Simulation summary

We ran r2SCAN+rVV10 with HSE06 band edges on the tetragonal SrHCl(001)/tetragonal SnO2(110) heterojunction and found that its valence band offset Ev(film) − Ev(substrate) is 1.73 eV and its conduction band offset Ec(film) − Ec(substrate) is 3.91 eV.
When P63/mmc InSe(0001) on Fm-3m K2O(111) is calculated with r2SCAN+rVV10 with HSE06 band edges, the valence band offset Ev(film) − Ev(substrate) is -0.848 eV and the conduction band offset Ec(film) − Ec(substrate) is -2.94 eV.
When the tetragonal Ga2AsP(100) [zincblende (110)]/tetragonal Bi2O2Te(103) heterojunction is calculated with r2SCAN+rVV10 with HSE06 band edges, the valence band offset Ev(film) − Ev(substrate) is -0.184 eV and the conduction band offset Ec(film) − Ec(substrate) is 1.37 eV.
When P42/mnm GeO2(100) on Aea2 Si2CN4(100) is calculated with r2SCAN+rVV10 with HSE06 band edges, the valence band offset Ev(film) − Ev(substrate) is -1.85 eV and the conduction band offset Ec(film) − Ec(substrate) is -3.87 eV.
We ran r2SCAN+rVV10 with HSE06 band edges on P-4m2 InGaP2(112) [zincblende (110)] on P63/mmc MoS2(0001) and found that its valence band offset Ev(film) − Ev(substrate) is 0.166 eV and its conduction band offset Ec(film) − Ec(substrate) is 0.500 eV.
We ran r2SCAN+rVV10 with HSE06 band edges on the cubic Mg2Si(110)/orthorhombic ZrGeTe4(010) heterojunction, coincidence cell 2 and found that its valence band offset Ev(film) − Ev(substrate) is -0.316 eV and its conduction band offset Ec(film) − Ec(substrate) is -0.417 eV.
When P-3m1 BaMg2P2(10-11) on P-3m1 MgAl2C2(10-11) is calculated with r2SCAN+rVV10 with HSE06 band edges, the valence band offset Ev(film) − Ev(substrate) is -0.307 eV and the conduction band offset Ec(film) − Ec(substrate) is -1.08 eV.
When the rhombohedral NaScO2(10-14)/cubic Cs2PbCl6(100) heterojunction is calculated with r2SCAN+rVV10 with HSE06 band edges, the valence band offset Ev(film) − Ev(substrate) is 0.854 eV and the conduction band offset Ec(film) − Ec(substrate) is 4.22 eV.
We ran r2SCAN+rVV10 with HSE06 band edges on the trigonal HfSe2(0001)/cubic BN(110) heterojunction and found that its valence band offset Ev(film) − Ev(substrate) is 2.32 eV and its conduction band offset Ec(film) − Ec(substrate) is -2.47 eV.
We ran r2SCAN+rVV10 with HSE06 band edges on the cubic Rb2Se(111)/rhombohedral In6WO12(0001) heterojunction and found that its valence band offset Ev(film) − Ev(substrate) is 3.20 eV and its conduction band offset Ec(film) − Ec(substrate) is 2.11 eV.
When the trigonal HfS2(0001)/hexagonal BN(0001) heterojunction is calculated with r2SCAN+rVV10 with HSE06 band edges, the valence band offset Ev(film) − Ev(substrate) is -0.126 eV and the conduction band offset Ec(film) − Ec(substrate) is -3.80 eV.
We ran r2SCAN+rVV10 with HSE06 band edges on Fm-3m K2PdCl6(100) on Fm-3m LaP(100) and found that its valence band offset Ev(film) − Ev(substrate) is -1.88 eV and its conduction band offset Ec(film) − Ec(substrate) is 0.185 eV.
We ran r2SCAN+rVV10 with HSE06 band edges on the monoclinic XeF4(10-2)/orthorhombic LaScO3(100) heterojunction and found that its valence band offset Ev(film) − Ev(substrate) is -1.20 eV and its conduction band offset Ec(film) − Ec(substrate) is -2.39 eV.
We ran r2SCAN+rVV10 with HSE06 band edges on the tetragonal Nd2O2Te(103)/cubic GaAs(110) heterojunction (remark: 4f levels left out) and found that its valence band offset Ev(film) − Ev(substrate) is -0.239 eV and its conduction band offset Ec(film) − Ec(substrate) is 0.628 eV.
When the cubic NaCl(100)/orthorhombic FeP2(101) heterojunction is calculated with r2SCAN+rVV10 with HSE06 band edges, the valence band offset Ev(film) − Ev(substrate) is -2.52 eV and the conduction band offset Ec(film) − Ec(substrate) is 2.55 eV.
When Fm-3m Xe(100) on Pmc21 ScAlN2(010) [wurtzite (10-10)], fit 2 is calculated with r2SCAN+rVV10 with HSE06 band edges, the valence band offset Ev(film) − Ev(substrate) is -4.15 eV and the conduction band offset Ec(film) − Ec(substrate) is -1.39 eV.
We ran r2SCAN+rVV10 with HSE06 band edges on the trigonal MgAl2C2(10-11)/orthorhombic LaFeO3(100) heterojunction and found that its valence band offset Ev(film) − Ev(substrate) is 2.29 eV and its conduction band offset Ec(film) − Ec(substrate) is 1.16 eV.
We ran r2SCAN+rVV10 with HSE06 band edges on the tetragonal BaTiO3(100)/cubic SrTiO3(110) heterojunction, coincidence cell 4 and found that its valence band offset Ev(film) − Ev(substrate) is 0.257 eV and its conduction band offset Ec(film) − Ec(substrate) is 0.206 eV. When the interface of SrTiO3 with BaTiO3 is measured, the valence band offset is 0 eV (in size).
When I-42d AgInS2(110) on Fm-3m PbTe(110) is calculated with r2SCAN+rVV10 with HSE06 band edges, the valence band offset Ev(film) − Ev(substrate) is -0.485 eV and the conduction band offset Ec(film) − Ec(substrate) is 0.583 eV.
We ran r2SCAN+rVV10 with HSE06 band edges on the rhombohedral InSe(0001)/cubic BeS(111)B heterojunction and found that its valence band offset Ev(film) − Ev(substrate) is 0.109 eV and its conduction band offset Ec(film) − Ec(substrate) is -2.85 eV.
When the tetragonal MgGeP2(100)/cubic AlP(100) heterojunction, coincidence cell 2 is calculated with r2SCAN+rVV10 with HSE06 band edges, the valence band offset Ev(film) − Ev(substrate) is 0.260 eV and the conduction band offset Ec(film) − Ec(substrate) is 0.0800 eV.
When the rhombohedral CuAlO2(01-12)/cubic AlAs(110) heterojunction is calculated with r2SCAN+rVV10 with HSE06 band edges, the valence band offset Ev(film) − Ev(substrate) is -0.755 eV and the conduction band offset Ec(film) − Ec(substrate) is 0.762 eV.
When the tetragonal MgF2(110)/cubic ZnTe(110) heterojunction is calculated with r2SCAN+rVV10 with HSE06 band edges, the valence band offset Ev(film) − Ev(substrate) is -6.23 eV and the conduction band offset Ec(film) − Ec(substrate) is 1.37 eV.
When Fm-3m Mg2Sn(110) on P3221 SiO2(10-11), fit 3 is calculated with r2SCAN+rVV10 with HSE06 band edges, the valence band offset Ev(film) − Ev(substrate) is 5.22 eV and the conduction band offset Ec(film) − Ec(substrate) is -2.61 eV.